## hydroxylated (110) face of rutile SnO₂ with 4.7 terminal OH and 4.7 bridging OH per nm², reaction OH* + N2H4 → NHNH2* + H2O (surface group's replacement), 1.29 nm² slab cell
r2SCAN+rVV10 results
remark: charge probably enters the slab's conduction band, so it's sensitive to the k-mesh and method; sensitive to the slab's thickness
transition-state interatomic distance of the H–O bond made in the reaction: 1.00 Å
transition-state interatomic distance of the Sn–N bond made in the reaction: 3.33 Å
TS bond length of the N–H bond that is cleaved: 1.64 Å
TS bond length of the Sn–O bond that is cleaved: 3.12 Å
minimum possible magnitude of the imaginary frequency at the saddle point: 127 1/cm